DFT results

complex of WHCl4 with AlH2Cl formed when WCl5 and AlH3 exchange ligands in the gas phase, S = 1/2
functional: ωB97X-V
length of the additional W-Al bond between the two reactants: 2.99 Å
Mayer bond order (MBO) of the additional W–Al bond linking the reactants: 0.25
length of the additional W-H bond between the two reactants: 1.77 Å
Mayer bond order (MBO) of the additional W–H bond linking the reactants: 0.60
length of the additional Cl-Al bond between the two reactants: 2.22 Å
Mayer bond order (MBO) of the additional Cl–Al bond linking the reactants: 0.80